First-principles data

Compound  Space group  System  Theory  Remark  Result
Si_1 on Co(0001)  -  -  transition-state theory on r2SCAN+rVV10 with RPBE's prefactor  this method missed its lab check on barriers  k_hop per path along the easiest direction (T = 25 °C) 6.3e+10 s⁻¹; k_hop per path along the easiest direction (T = 100 °C) 1.4e+11 s⁻¹
InGaZnO4  P2/m, No. 10  pair made of an In-site vacancy and Si at the Ga position (VIn–SiGa), Ga and Zn ordered in rows, charge -1, spin 1/2, on the In site with 6 O at a mean 2.19 Å, about C1 symmetry, nucleus: Ga with 5 O at 1.87 to 2.15 Å, 4.79 Å from the atom with the most spin  r2SCAN on HSE06 geometries  the isotropic part lacks core polarization; in a test radical the isotropic part was over 25% off the all-electron value  isotropic hyperfine parameter a(⁶⁹Ga) -8.67 MHz; dipolar hyperfine coupling T(⁶⁹Ga) (A∥ = A_iso + 2T) 0.32 MHz
the reaction (Cp)* → cyclo[CCHCHCHCH]* + H* on Si-terminated PtSi(011) (axes b < a < c)  -  -  harmonic transition-state theory on r2SCAN+rVV10//rev-vdW-DF2  the same calculation in rev-vdW-DF2 missed its lab check on barriers; no saddle, as the path falls straight to the products  base-10 logarithm of the forward reaction rate constant in s⁻¹ at 200 °C -0.6; base-10 logarithm of the forward reaction rate constant in s⁻¹ at 300 °C 1.9; base-10 logarithm of the forward reaction rate constant in s⁻¹ at 400 °C 3.7; log10 of the backward rate constant in site⁻¹ s⁻¹ at 300 °C and unit coverages -1.2
reaction Ru(CH2CHCH2)* + O* → Ru(CH2CCH2)* + OH* on the Ru(0001) surface  -  -  harmonic transition-state theory on rev-vdW-DF2  this method missed its lab check on barriers  200 °C forward rate constant per site at unit coverages, log10(k/s⁻¹) -5.1; 300 °C forward rate constant per site at unit coverages, log10(k/s⁻¹) -2.1; 400 °C forward rate constant per site at unit coverages, log10(k/s⁻¹) 0.0; log10 of the backward rate constant in site⁻¹ s⁻¹ at 300 °C and unit coverages 3.1
clean TiN(100) slab  -  etch step HBr(g) → Br (on 1 Ti) + H (on 1 N) (HBr splitting its H-Br bond, starting over Ti and N), 1.16 nm² slab cell  rev-vdW-DF2//r2SCAN+rVV10  not checked against measurements; its electronic state is in doubt  ΔE_rxn (separated reactants → product) -1.32 eV
(111) face of silicon capped with hydrogen atoms  -  neutral Bi atom on Si's site, in-plane supercell area 1.15 nm²  r2SCAN+rVV10  -  mean Bi–host bond length ⟨d⟩ at a site in the outermost atomic layer 2.62 Å; bond length averaged over all bonds from a second-atomic-layer Bi atom to the host lattice 2.63 Å; average bond distance ⟨r⟩ to the surrounding host atoms for Bi in the third atomic plane 2.64 Å; mean length of the Bi atom's bonds to the host (in the fourth atomic layer) 2.62 Å; mean length of the Bi atom's bonds to the host (in the eighth atomic layer) 2.62 Å; mean length of the Bi atom's bonds to the host (in the top atomic layer, without that site's H) 2.66 Å
w-GaN with a 180° domain wall on (21-30)  -  IDB* inversion domain boundary, kinks every 2½ unit cells, wall step by motion of these kinks  r2SCAN+rVV10  not checked against measurements  domain wall energy 389.9 mJ/m²; E_a for one-step motion of the whole domain wall, per unit area 209.3 mJ/m²; critical electric field for barrier-free rigid-wall translation at 0 K 26 MV/cm; ΔP (across the wall) 268.4 μC cm⁻²
freestanding anatase (I41/amd) TiO2 (112) slab with 6 cation layers  -  in-plane lattice: relaxed, reference area: as cut, surfaces: bare  r2SCAN+rVV10  not checked against measurements  lower principal in-plane strain from the bulk's lattice (positive if tensile) -0.29 %; higher principal in-plane strain from the bulk's lattice (positive if tensile) 1.37 %; energy gained by relaxing the in-plane lattice 2.8 meV per cation